fully passivated Si(100)-2×1 with one NH2 on each dimer atom along one side of the row and one H on each along the other, band of the scissor of NH2 bonded to Si (4 modes per cell), 1.2 nm² cell; rev-vdW-DF2 (remark: not checked against measurements); infrared intensity I⊥ (per cell, field perpendicular to the surface plane) 39 km/mol
α-cristobalite SiO2(101) surface with 4.9 single silanol groups per nm², band of the antisymmetric Si-O stretch of O bonded to two Si (one mode per cell) at the reacting site after the step O-H* + SiMe3Cl → O-SiMe2Cl* + CH4, 1.6 nm² cell; r²SCAN+rVV10 (remark: not checked against measurements; the product may have lower forms); infrared intensity I⊥ (per cell, field perpendicular to the surface plane) 330 km/mol